Computed values

According to r2SCAN with spin–orbit coupling, free carriers (electrons) in α-yttrium fluorosulfide has a Seebeck coefficient α for a doping density of 1e+18/cm³ at 300 K of -393 μV K⁻¹, a Seebeck coefficient α for a doping density of 1e+19/cm³ at 300 K of -203 μV K⁻¹ and a Seebeck coefficient α for a doping density of 1e+20/cm³ at 300 K of -63 μV K⁻¹. At the HSE06 with spin–orbit coupling level, free carriers (electrons) in ordered In$_{0.75}$Al$_{0.25}$N (Cm, monoclinic) shows a Seebeck coefficient α for a doping density of 1e+18/cm³ at 300 K of -248 μV K⁻¹, a Seebeck coefficient α for a doping density of 1e+19/cm³ at 300 K of -91 μV K⁻¹ and a Seebeck coefficient α for a doping density of 1e+20/cm³ at 300 K of -25 μV K⁻¹. At the HSE06 with spin–orbit coupling level, holes in the valence band of cuprous oxide (Imma, orthorhombic) shows a Seebeck coefficient α for a doping density of 1e+18/cm³ at 300 K of 633 μV K⁻¹, a Seebeck coefficient α for a doping density of 1e+19/cm³ at 300 K of 435 μV K⁻¹, a Seebeck coefficient α for a doping density of 1e+20/cm³ at 300 K of 244 μV K⁻¹ and a Seebeck coefficient α for a doping density of 1e+21/cm³ at 300 K of 95 μV K⁻¹. According to r2SCAN with spin–orbit coupling, holes in Cu2AuAsSe4 (I-42m) (remark: The undoped crystal's own electrons and holes change the coefficient by 10 μV/K or more up to 10²¹ per cm³ at 300 K, up to 10²¹ at 600 K and up to 10²¹ at 900 K, and the second set's often at heavier doping and lower temperature too. Those values hang on the overlap, and on giving electrons and holes the same relaxation time. r2SCAN can close a real gap) has a Seebeck coefficient α for a doping density of 1e+18/cm³ at 300 K of 24 μV K⁻¹, a Seebeck coefficient α for a doping density of 1e+19/cm³ at 300 K of 24 μV K⁻¹, a Seebeck coefficient α for a doping density of 1e+20/cm³ at 300 K of 27 μV K⁻¹ and a Seebeck coefficient α for a doping density of 1e+21/cm³ at 300 K of 32 μV K⁻¹. At the HSE06 level, holes in the valence band of TlSmS$_{2}$ (R$\bar{3}$m, rhombohedral) shows a Seebeck coefficient α for a doping density of 1e+18/cm³ at 300 K of 358 μV K⁻¹, a Seebeck coefficient α for a doping density of 1e+19/cm³ at 300 K of 173 μV K⁻¹ and a Seebeck coefficient α for a doping density of 1e+20/cm³ at 300 K of 51 μV K⁻¹. According to r2SCAN with spin–orbit coupling, holes in MgC2S2O6F6 (R-3) (remark: The holes are so heavy that they may hop rather than move in bands, which the calculation assumes) has a Seebeck coefficient α for a doping density of 1e+18/cm³ at 300 K of 858 μV K⁻¹, a Seebeck coefficient α for a doping density of 1e+19/cm³ at 300 K of 660 μV K⁻¹, a Seebeck coefficient α for a doping density of 1e+20/cm³ at 300 K of 461 μV K⁻¹ and a Seebeck coefficient α for a doping density of 1e+21/cm³ at 300 K of 261 μV K⁻¹. According to HSE06 with spin–orbit coupling, free carriers (electrons) in ordered Bi$_{2}$Te$_{1.5}$Se$_{1.5}$ (R3m, rhombohedral) has a Seebeck coefficient α for a doping density of 1e+18/cm³ at 300 K of -222 μV K⁻¹, a Seebeck coefficient α for a doping density of 1e+19/cm³ at 300 K of -165 μV K⁻¹ and a Seebeck coefficient α for a doping density of 1e+20/cm³ at 300 K of -44 μV K⁻¹. According to r2SCAN with spin–orbit coupling, holes in La2AlN3 (C2/c) has a Seebeck coefficient α for a doping density of 1e+18/cm³ at 300 K of 630 μV K⁻¹, a Seebeck coefficient α for a doping density of 1e+19/cm³ at 300 K of 432 μV K⁻¹, a Seebeck coefficient α for a doping density of 1e+20/cm³ at 300 K of 239 μV K⁻¹ and a Seebeck coefficient α for a doping density of 1e+21/cm³ at 300 K of 85 μV K⁻¹. At the HSE06 with spin–orbit coupling level, holes in the valence band of ferroelectric lithium tantalate (R3c, rhombohedral) shows a Seebeck coefficient α for a doping density of 1e+18/cm³ at 300 K of 717 μV K⁻¹, a Seebeck coefficient α for a doping density of 1e+19/cm³ at 300 K of 519 μV K⁻¹, a Seebeck coefficient α for a doping density of 1e+20/cm³ at 300 K of 325 μV K⁻¹ and a Seebeck coefficient α for a doping density of 1e+21/cm³ at 300 K of 162 μV K⁻¹. At the r2SCAN with spin–orbit coupling level, free carriers (electrons) in CsSnSe$_{3}$ (P$\bar{1}$, triclinic) shows a Seebeck coefficient α for a doping density of 1e+18/cm³ at 300 K of -459 μV K⁻¹, a Seebeck coefficient α for a doping density of 1e+19/cm³ at 300 K of -265 μV K⁻¹, a Seebeck coefficient α for a doping density of 1e+20/cm³ at 300 K of -104 μV K⁻¹ and a Seebeck coefficient α for a doping density of 1e+21/cm³ at 300 K of -33 μV K⁻¹. According to r2SCAN with spin–orbit coupling, free carriers (electrons) in KBOC (R3m, rhombohedral) has a Seebeck coefficient α for a doping density of 1e+18/cm³ at 300 K of -415 μV K⁻¹, a Seebeck coefficient α for a doping density of 1e+19/cm³ at 300 K of -223 μV K⁻¹ and a Seebeck coefficient α for a doping density of 1e+20/cm³ at 300 K of -74 μV K⁻¹. At the HSE06 with spin–orbit coupling level, holes in the valence band of Nb$_{2}$Co$_{2}$InSb (I$\bar{4}$2d, tetragonal) shows a Seebeck coefficient α for a doping density of 1e+18/cm³ at 300 K of 414 μV K⁻¹, a Seebeck coefficient α for a doping density of 1e+19/cm³ at 300 K of 226 μV K⁻¹, a Seebeck coefficient α for a doping density of 1e+20/cm³ at 300 K of 103 μV K⁻¹ and a Seebeck coefficient α for a doping density of 1e+21/cm³ at 300 K of 40 μV K⁻¹. At the HSE06 with spin–orbit coupling level, electrons in C3H9Li2NO7S (P-1) (remark: The electrons are so heavy that they may hop rather than move in bands, which the calculation assumes) shows a Seebeck coefficient α for a doping density of 1e+18/cm³ at 300 K of -706 μV K⁻¹, a Seebeck coefficient α for a doping density of 1e+19/cm³ at 300 K of -508 μV K⁻¹, a Seebeck coefficient α for a doping density of 1e+20/cm³ at 300 K of -308 μV K⁻¹ and a Seebeck coefficient α for a doping density of 1e+21/cm³ at 300 K of -100 μV K⁻¹. At the HSE06 with spin–orbit coupling level, free carriers (electrons) in hexagonal antiperovskite Ba$_{3}$SbN shows a Seebeck coefficient α for a doping density of 1e+18/cm³ at 300 K of -433 μV K⁻¹, a Seebeck coefficient α for a doping density of 1e+19/cm³ at 300 K of -246 μV K⁻¹, a Seebeck coefficient α for a doping density of 1e+20/cm³ at 300 K of -97 μV K⁻¹ and a Seebeck coefficient α for a doping density of 1e+21/cm³ at 300 K of -45 μV K⁻¹. According to r2SCAN with spin–orbit coupling, holes in the valence band of Ba$_{2}$LaTaO$_{6}$ (C2/m, monoclinic) has a Seebeck coefficient α for a doping density of 1e+18/cm³ at 300 K of 757 μV K⁻¹, a Seebeck coefficient α for a doping density of 1e+19/cm³ at 300 K of 559 μV K⁻¹, a Seebeck coefficient α for a doping density of 1e+20/cm³ at 300 K of 361 μV K⁻¹ and a Seebeck coefficient α for a doping density of 1e+21/cm³ at 300 K of 171 μV K⁻¹. At the r2SCAN with spin–orbit coupling level, holes in the valence band of LN-type zinc metatitanate shows a Seebeck coefficient α for a doping density of 1e+18/cm³ at 300 K of 683 μV K⁻¹, a Seebeck coefficient α for a doping density of 1e+19/cm³ at 300 K of 486 μV K⁻¹, a Seebeck coefficient α for a doping density of 1e+20/cm³ at 300 K of 293 μV K⁻¹ and a Seebeck coefficient α for a doping density of 1e+21/cm³ at 300 K of 133 μV K⁻¹. At the HSE06 with spin–orbit coupling level, holes in the valence band of Sr$_{3}$Ga$_{3}$Ge$_{2}$NbO$_{14}$ (P321, trigonal) shows a Seebeck coefficient α for a doping density of 1e+18/cm³ at 300 K of 732 μV K⁻¹, a Seebeck coefficient α for a doping density of 1e+19/cm³ at 300 K of 534 μV K⁻¹, a Seebeck coefficient α for a doping density of 1e+20/cm³ at 300 K of 339 μV K⁻¹ and a Seebeck coefficient α for a doping density of 1e+21/cm³ at 300 K of 156 μV K⁻¹. At the r2SCAN with spin–orbit coupling level, electrons in TiBe (Pm-3m) (remark: The undoped crystal's own electrons and holes change the coefficient by 10 μV/K or more up to 10²¹ per cm³ at 300 K, up to 10²¹ at 600 K and up to 10²¹ at 900 K, and the second set's often at heavier doping and lower temperature too. Those values, of which some even have their sign reversed, hang on the overlap, and on giving electrons and holes the same relaxation time. HSE06 gives these bands no gap) shows a Seebeck coefficient α for a doping density of 1e+18/cm³ at 300 K of 24 μV K⁻¹, a Seebeck coefficient α for a doping density of 1e+19/cm³ at 300 K of 24 μV K⁻¹, a Seebeck coefficient α for a doping density of 1e+20/cm³ at 300 K of 24 μV K⁻¹ and a Seebeck coefficient α for a doping density of 1e+21/cm³ at 300 K of 20 μV K⁻¹. At the r2SCAN with spin–orbit coupling level, holes in NH4LiPO3F (P21/c) (remark: The holes are so heavy that they may hop rather than move in bands, which the calculation assumes) shows a Seebeck coefficient α for a doping density of 1e+18/cm³ at 300 K of 821 μV K⁻¹, a Seebeck coefficient α for a doping density of 1e+19/cm³ at 300 K of 622 μV K⁻¹, a Seebeck coefficient α for a doping density of 1e+20/cm³ at 300 K of 424 μV K⁻¹ and a Seebeck coefficient α for a doping density of 1e+21/cm³ at 300 K of 227 μV K⁻¹. At the HSE06 with spin–orbit coupling level, free carriers (electrons) in Th3P4-type Th$_{3}$Sb$_{4}$ shows a Seebeck coefficient α for a doping density of 1e+18/cm³ at 300 K of -3 μV K⁻¹, a Seebeck coefficient α for a doping density of 1e+19/cm³ at 300 K of -144 μV K⁻¹, a Seebeck coefficient α for a doping density of 1e+20/cm³ at 300 K of -63 μV K⁻¹ and a Seebeck coefficient α for a doping density of 1e+21/cm³ at 300 K of -34 μV K⁻¹. According to HSE06 with spin–orbit coupling, holes in CaTe2 (I4/mcm) has a Seebeck coefficient α for a doping density of 1e+18/cm³ at 300 K of 374 μV K⁻¹, a Seebeck coefficient α for a doping density of 1e+19/cm³ at 300 K of 186 μV K⁻¹ and a Seebeck coefficient α for a doping density of 1e+20/cm³ at 300 K of 57 μV K⁻¹. According to r2SCAN with spin–orbit coupling, electrons in Cs2SiAs2 (Ibam) has a Seebeck coefficient α for a doping density of 1e+18/cm³ at 300 K of -638 μV K⁻¹, a Seebeck coefficient α for a doping density of 1e+19/cm³ at 300 K of -440 μV K⁻¹, a Seebeck coefficient α for a doping density of 1e+20/cm³ at 300 K of -250 μV K⁻¹ and a Seebeck coefficient α for a doping density of 1e+21/cm³ at 300 K of -85 μV K⁻¹. According to HSE06 with spin–orbit coupling, holes in the valence band of sodium arsenide (P6$_{3}$/mmc, hexagonal) has a Seebeck coefficient α for a doping density of 1e+18/cm³ at 300 K of 532 μV K⁻¹, a Seebeck coefficient α for a doping density of 1e+19/cm³ at 300 K of 340 μV K⁻¹, a Seebeck coefficient α for a doping density of 1e+20/cm³ at 300 K of 189 μV K⁻¹ and a Seebeck coefficient α for a doping density of 1e+21/cm³ at 300 K of 84 μV K⁻¹. According to r2SCAN with spin–orbit coupling, free carriers (electrons) in potassium stannate trihydrate (R$\bar{3}$, rhombohedral) has a Seebeck coefficient α for a doping density of 1e+18/cm³ at 300 K of -386 μV K⁻¹, a Seebeck coefficient α for a doping density of 1e+19/cm³ at 300 K of -197 μV K⁻¹ and a Seebeck coefficient α for a doping density of 1e+20/cm³ at 300 K of -60 μV K⁻¹.